First-principles data

| Compound | Case | Method | Remark | Initial-state In 1s core-level shift (CLS) from the mean In binding energy in the defect-free film [eV] | ΔEB(In 1s, initial state) with respect to the same site in the defect-free cell [eV] |
|---|---|---|---|---|---|
| amorphous In-Ga-Zn oxide (In:Ga:Zn = 3:2:1) | In atom (bonded to 6 O; 2.60 Å from the defect) at interstitial H (charge +1; as a hydroxyl; nearest metals In at 2.4 Å, In at 2.6 Å, Ga at 3.0 Å, In at 3.1 Å and In at 3.3 Å) | r2SCAN | not checked against measurements; a learned potential made the glass; without the cell's charged background, about 0.2 eV higher per unit of positive charge; with the core hole its sign may differ | 0.05 | -0.05 |
| amorphous In-Ga-Zn-O (In:Ga:Zn = 5:1:6) | In atom (bonded to 5 O; to 6 O without the defect; 3.14 Å from the defect) at interstitial H (charge -1; as H on metal; nearest metals Zn at 1.7 Å, Zn at 1.9 Å, In at 2.3 Å, Zn at 2.5 Å and Zn at 3.1 Å) | r2SCAN | not checked against measurements; a learned potential made the glass; usually not the lowest form at this charge; includes a lasting rearrangement of the glass; without the cell's charged background, about 0.2 eV higher per unit of positive charge; with the core hole its sign may differ | -0.22 | -0.12 |
| In₂O₃ in the amorphous state | In atom (neighbours O at 2.10, 2.14, 2.18, 2.27, 2.32 and 2.39 Å; nearest metal In at 3.15 Å; 2.4 Å from the defect) at interstitial H (charge +1; as a hydroxyl; nearest metals In at 2.4 Å, In at 2.7 Å, In at 2.8 Å, In at 2.9 Å and In at 3.7 Å) | r2SCAN | not checked against measurements; a learned potential made the glass; without the cell's charged background, about 0.2 eV higher per unit of positive charge; with the core hole its sign may differ | 0.67 | 0.44 |
| amorphous indium gallium oxide with an atomic In:Ga ratio of 2:1 | In atom (bonded to 5 O; to 6 O without the defect; 2.39 Å from the defect) at an O vacancy (charge 0; the missing O was bonded to 2 In and 1 Ga; nearest metals Ga at 1.5 Å, In at 1.9 Å, In at 2.4 Å, In at 3.2 Å and Ga at 3.3 Å) | r2SCAN | not checked against measurements; a learned potential made the glass; with the core hole its sign may differ | -0.21 | 0.36 |
| amorphous In-Ga-Zn-O (In:Ga:Zn = 3:1:1) | In atom (bonded to 5 O; to 6 O without the defect; 2.94 Å from the defect) at an O vacancy holding two H (charge +2; as one H on metal and a hydroxyl; the missing O was bonded to 2 In and 1 Ga; nearest metals Ga at 1.7 Å, In at 2.3 Å, In at 2.9 Å, In at 3.3 Å and Zn at 3.4 Å) | r2SCAN | not checked against measurements; a learned potential made the glass; includes a lasting rearrangement of the glass; without the cell's charged background, about 0.2 eV higher per unit of positive charge; with the core hole its sign may differ | 0.55 | 0.24 |
| amorphous indium zinc oxide with an atomic In:Zn ratio of 2:1 | In atom (bonded to 5 O; 3.82 Å from the defect) at interstitial H (charge +1; as a hydroxyl; nearest metals Zn at 2.4 Å, In at 2.5 Å, Zn at 2.5 Å, In at 2.9 Å and Zn at 3.1 Å) | r2SCAN | not checked against measurements; a learned potential made the glass; without the cell's charged background, about 0.2 eV higher per unit of positive charge; with the core hole its sign may differ | -0.01 | 0.03 |
| amorphous indium gallium oxide with an atomic In:Ga ratio of 1:1 | In atom (bonded to 5 O; 3.57 Å from the defect) at an O vacancy (charge 0; the missing O was bonded to 1 In and 2 Ga; nearest metals Ga at 1.4 Å, In at 1.9 Å, Ga at 2.2 Å, In at 3.6 Å and Ga at 3.7 Å) | r2SCAN | not checked against measurements; a learned potential made the glass; with the core hole its sign may differ | 0.46 | 0.05 |
| amorphous In-Ga oxide (In:Ga = 3:1) | In atom (bonded to 6 O; 2.66 Å from the defect) at interstitial H (charge -1; as a hydroxyl; nearest metals Ga at 2.4 Å, In at 2.4 Å, In at 2.5 Å, In at 2.7 Å and In at 3.5 Å) | r2SCAN | not checked against measurements; a learned potential made the glass; metals trap two of the electrons, and in HSE06 such forms are almost never as stable as charge +1; includes a lasting rearrangement of the glass; without the cell's charged background, about 0.2 eV higher per unit of positive charge; with the core hole its sign may differ | 0.45 | 0.20 |
| amorphous In-Zn oxide (In:Zn = 1:1) | In atom (bonded to 5 O; to 4 O without the defect; 2.76 Å from the defect) at interstitial H (charge -1; as a hydroxyl; nearest metals Zn at 2.3 Å, Zn at 2.5 Å, In at 2.8 Å, Zn at 3.3 Å and In at 3.3 Å) | r2SCAN | not checked against measurements; a learned potential made the glass; it may ionize in a larger cell; metals trap two of the electrons, and in HSE06 such forms are almost never as stable as charge +1; without the cell's charged background, about 0.2 eV higher per unit of positive charge; with the core hole its sign may differ | 0.21 | -0.27 |
| amorphous In-Ga-Zn oxide (In:Ga:Zn = 1:3:6) | In atom (bonded to 5 O and 1 H; to 5 O without the defect; 2.23 Å from the defect) at interstitial H (charge -1; as H on metal; nearest metals Zn at 1.6 Å, In at 2.2 Å, Zn at 2.6 Å, Ga at 2.7 Å and Ga at 3.1 Å) | r2SCAN | not checked against measurements; a learned potential made the glass; usually not the lowest form at this charge; includes a lasting rearrangement of the glass; without the cell's charged background, about 0.2 eV higher per unit of positive charge; with the core hole its sign may differ | 0.06 | 0.10 |
| amorphous In-Ga-Zn-O (In:Ga:Zn = 2:3:1) | In atom (bonded to 6 O; 2.94 Å from the defect) at an O vacancy with one H 4.2 Å away (charge -1; as H on metal; the missing O was bonded to 2 In and 2 Ga; the metals nearest to the vacant site are In at 1.6 Å, Zn at 1.8 Å, Ga at 1.9 Å, Ga at 3.1 Å and Ga at 3.6 Å) | r2SCAN | not checked against measurements; a learned potential made the glass; it may ionize in a larger cell; metals trap two of the electrons, and in HSE06 such forms are almost never as stable as charge +1; without the cell's charged background, about 0.2 eV higher per unit of positive charge; with the core hole its sign may differ | -0.03 | 0.04 |
| amorphous In-Ga-Zn-O (In:Ga:Zn = 3:1:2) | In atom (bonded to 6 O; 3.95 Å from the defect) at interstitial H (charge -1; as a hydroxyl; nearest metals In at 2.5 Å, In at 2.6 Å, Zn at 2.6 Å, Zn at 2.7 Å and Zn at 2.7 Å) | r2SCAN | not checked against measurements; a learned potential made the glass; metals trap two of the electrons, and in HSE06 such forms are almost never as stable as charge +1; includes a lasting rearrangement of the glass; without the cell's charged background, about 0.2 eV higher per unit of positive charge; with the core hole its sign may differ | -0.33 | 0.10 |